DFT results

compound; system; method; remark; result
gas-phase silylation WH2Cp2 + Si2H6 → WH(SiH3)Cp2 + SiH4; -; transition-state theory with Eckart tunneling on ωB97M-V//ωB97X-D3(BJ); "not checked against measurements; a lower saddle may exist"; "log10 per-collision reaction probability (HPL, 100 °C) -31.1; log10 per-collision reaction probability (HPL, 200 °C) -25.6; log10 per-collision reaction probability (HPL, 300 °C) -21.9; log10 per-collision reaction probability (HPL, 400 °C) -19.4"
gas-phase reaction HfCpCl3 + Si(NH2)4 → Hf(NHSi(NH2)3)CpCl2 + HCl; "second reactant: a molecular model of an amino group; surface modeled: silicon nitride"; transition-state theory with Eckart tunneling on ωB97M-V//ωB97X-D3(BJ); "not checked against measurements; the pair has a much lower bound form, so the molecule may stay on the site instead; another of the model's groups binds in the highest saddle, which may lie too low"; "log10 per-collision reaction probability (HPL, 100 °C) -7.2; log10 per-collision reaction probability (HPL, 200 °C) -7.3; log10 per-collision reaction probability (HPL, 300 °C) -7.4; log10 per-collision reaction probability (HPL, 400 °C) -7.4"
clean (0001) surface of ruthenium; "reaction SiH3(NiPr2) → SiH2(NiPr2)* + H* (SiH3(NiPr2) = (diisopropylamino)silane) at a full inhibitor layer of (dimethylamino)trimethylsilane (bound by SiMe3(NMe2) → SiC5H14N* + ½ H2; 1.9 per nm²), less one molecule per cell,, cell footprint 1.57 nm², gas pressure set to 10 Pa"; transition-state theory on r2SCAN+rVV10; "not checked against measurements; an upper limit; with estimated vibrations"; base-10 logarithm of the reactive sticking coefficient, 250 °C 0.0
amorphous Al2O3 with 7.2 OH per nm²; "reaction [C2H5O]* + Mo(PhEt)2 → [C2H5O]Mo(PhEt)* + PhEt (Mo(PhEt)2 = bis(ethylbenzene)molybdenum) at a full inhibitor layer of ethanol (bound by EtOH + OH* → C2H5O* + H2O; 5.4 per nm²), less one molecule per cell,, 1.11 nm² cell, gas at 10 Pa"; transition-state theory on optB88-vdW//r2SCAN+rVV10; "not checked against measurements; from a constrained structure, not a true saddle; one patch of a glass that a learned potential made; the slab has a lower form; the top may be a constrained point on the way into the layer; with estimated vibrations"; base-10 logarithm of the reactive sticking coefficient, 250 °C -24.3